DFT results

When RbCeTe$_{4}$ [P4/nbm] is calculated with r2SCAN+rVV10, the sizes of spin moments (with spin-orbit coupling, Ce) is 0.97 μB.
We ran r2SCAN+U+rVV10 on InTiI4 [C2/m] and found that its sizes of spin moments (with spin-orbit coupling, Ti) is 1.01 μB.
We ran r2SCAN+rVV10 on TaRuSe$_{4}$ [Pmn2$_{1}$] and found that its sizes of spin moments (with spin-orbit coupling, Ru) is 0.56 μB.
When CuCmS$_{2}$ [P2$_{1}$/c] is calculated with r²SCAN, the sizes of spin moments (with spin-orbit coupling, Cm) is 6.52 μB.
When V2AtBr5 [C2] is calculated with r2SCAN+U+rVV10, the sizes of spin moments (with spin-orbit coupling, V) is 1.84 μB.
We ran r2SCAN+rVV10 on Y$_{6}$NiBi$_{2}$ [P$\bar{6}$2m] and found that its sizes of spin moments (with spin-orbit coupling, Ni) is 0.24 μB and its net spin moment (with spin-orbit coupling) is 4.53 μB per formula unit.
We ran r²SCAN on Co$_{2}$PtSi$_{2}$ [P4/mbm] and found that its sizes of spin moments (with spin-orbit coupling, Co) is 0.51 μB.
We ran r²SCAN on Sb$_{3}$PoO$_{9}$ [Cmcm] and found that its sizes of spin moments (with spin-orbit coupling, Po) is 0.16 μB.
When Fe$_{2}$Rh$_{5}$Pt$_{5}$ [C2/m] is calculated with r²SCAN, the sizes of spin moments (with spin-orbit coupling, Fe) is 3.44 μB.
We ran r2SCAN+rVV10 on CsReBr$_{4}$ [Pbca] and found that its sizes of spin moments (with spin-orbit coupling, Re) is 0.65 μB.
We ran r²SCAN on WCo$_{2}$Ru [P4/mmm] and found that its sizes of spin moments (with spin-orbit coupling, Co) is 1.11 μB.
We ran r²SCAN on Co$_{5}$PtS$_{8}$ [F$\bar{4}$3m] and found that its sizes of spin moments (with spin-orbit coupling, Pt) is 0.18 μB and its net spin moment (with spin-orbit coupling) is 1.06 μB per formula unit.
We ran r2SCAN+U+rVV10 on CoSn2F6·6H2O [P-1] and found that its sizes of spin moments (with spin-orbit coupling, Co) is 2.63 μB and its net spin moment (with spin-orbit coupling) is 3.00 μB per formula unit.
We ran r²SCAN on CrSnSe$_{2}$ [P1] and found that its sizes of spin moments (with spin-orbit coupling, Cr) is 3.07 μB.
We ran r2SCAN+rVV10 on Fr$_{2}$LiGdBr$_{6}$ [Fm$\bar{3}$m] and found that its sizes of spin moments (with spin-orbit coupling, Gd) is 6.94 μB and its net spin moment (with spin-orbit coupling) is 6.97 μB per formula unit.
When ZrNiRhIr [Pmmm] is calculated with r²SCAN, the sizes of spin moments (with spin-orbit coupling, Ni) is 0.34 μB, the sizes of spin moments (with spin-orbit coupling, Rh) is 0.18 μB and the net spin moment (with spin-orbit coupling) is 0.51 μB per formula unit.